Computed values

| Crystal | Space group | Theory | Remark | Result |
|---|---|---|---|---|
| MnNbOF5·4H2O | P21 | r2SCAN+U+rVV10 | - | maximum local magnetic moment 4.22 μ_B; spontaneous magnetization 0.00 T; energy of the lowest non-ferromagnetic order relative to the ferromagnetic state -1 meV per magnetic atom |
| MnNaO$_{6}$Si$_{2}$ pyroxene | - | hybrid DFT (HSE06) | the magnetic order is undecided | maximum local magnetic moment 3.31 μ_B; spontaneous magnetization 0.44 T; energy of the lowest non-ferromagnetic order relative to the ferromagnetic state 0.0 meV per magnetic atom |
| triclinic Ni$_{8}$O$_{32}$Rh$_{15}$Zr | P1 | r2SCAN+U | the magnetic order is undecided | maximum local magnetic moment 1.64 μ_B; spontaneous magnetization 0.28 T |
| tetragonal Mo$_{2}$NbO$_{6}$ | P4$_{2}$/mnm | DFT (r2SCAN) | - | maximum local magnetic moment 0.95 μ_B; spontaneous magnetization 0.00 T |
| monoclinic S$_{12}$Ta$_{7}$ | C2/m | r2SCAN+D4 | the magnetic order is undecided | maximum local magnetic moment 0.45 μ_B; spontaneous magnetization 0.02 T; magnitude of the spin polarization at the Fermi level 36 %; energy of the lowest non-ferromagnetic order relative to the ferromagnetic state 0.0 meV per magnetic atom |
| monoclinic Fe$_{7}$O$_{32}$P$_{8}$Re | Pm | r2SCAN+U | the magnetic order is undecided | maximum local magnetic moment 3.99 μ_B; spontaneous magnetization 0.02 T; magnitude of the spin polarization at the Fermi level 100 %; energy of the lowest non-ferromagnetic order relative to the ferromagnetic state -51 meV per magnetic atom |
| Li7FeTa8O24 | P1 | DFT (r2SCAN) | - | maximum local magnetic moment 3.05 μ_B; spontaneous magnetization 0.00 T; energy of the lowest non-ferromagnetic order relative to the ferromagnetic state -4 meV per magnetic atom |
| orthorhombic CoLi$_{2}$O$_{4}$Si | Pmn2$_{1}$ | r2SCAN+U | - | maximum local magnetic moment 2.51 μ_B; spontaneous magnetization 0.00 T; energy of the lowest non-ferromagnetic order relative to the ferromagnetic state -5 meV per magnetic atom |